Calculated properties

KRbNaHoF<sub>6</sub> (P4<sub>2</sub>/mmc, tetragonal) by DFT-r2SCAN (remark: doubtful: it includes the strain energy of another functional's geometry) → E<sub>form</sub> -3.54 eV atom⁻¹
C<sub>4</sub>H<sub>4</sub>N<sub>6</sub>Te<sub>5</sub> (P2<sub>1</sub>/c, monoclinic) by r2SCAN+D4 (remark: doubtful: it includes the strain energy of another functional's geometry) → E<sub>form</sub> 0.09 eV atom⁻¹
Pb<sub>2</sub>Hg<sub>2</sub>SSe<sub>3</sub> (P3m1, trigonal) by DFT-PBEsol → E<sub>form</sub> -0.21 eV atom⁻¹
TiPtTe<sub>4</sub> (P2/m, monoclinic) by PET-OMat-S (machine-learned potential) (remark: doubtful: it includes the strain energy of another functional's geometry) → E<sub>form</sub> -0.46 eV atom⁻¹
carbon diselenide (P4<sub>2</sub>/mnm, tetragonal) by RPA@r2SCAN → E<sub>form</sub> 0.66 eV atom⁻¹
C<sub>16</sub>H<sub>22</sub>Br<sub>6</sub>F<sub>2</sub>Sb<sub>2</sub>Sn (P-1, triclinic) by vdW-DF2 → E<sub>form</sub> -0.29 eV atom⁻¹
Ti<sub>6</sub>Si<sub>2</sub>BC (C2/m, monoclinic) by vdW-DF-cx (remark: doubtful: it includes the strain energy of another functional's geometry) → E<sub>form</sub> -0.76 eV atom⁻¹
CaSF (C2/m, monoclinic) by DFT-HSE06 → E<sub>form</sub> -2.65 eV atom⁻¹